DFT results

formula & system & method & remark & E$_B$(O 1s) (adsorbate-free surface E$_{vac}$ = 0, calibrated to one experimental line) [eV] & O 1s chemical shift referenced to the substrate's own O 1s line [eV] & initial-state term of ΔE$_B$(O 1s) relative to the substrate line [eV] & final-state relaxation term in BE(O 1s) − BE(substrate O 1s) [eV] \\
\hline
(101)-oriented α-cristobalite SiO$_2$ with a single-silanol surface concentration of 4.9 × 10¹⁴ cm⁻² & O atom (in C2H6InO3; bonded to H and O; accepting 2 H bonds from O, donating an H bond to O) of the adsorbed product of the step O-InMe2* + O3 → O-InMe(CH2-OOOH)* (earlier: InMe3 binds at O-H and loses Me as CH4), coverage 0.61 × 10¹⁴ cm⁻² & r2SCAN ΔSCF on r2SCAN+rVV10 geometries & its lab check passed, but had no case like this; the product may have lower forms & 538.78 & 0.81 & 1.41 & -0.60 \\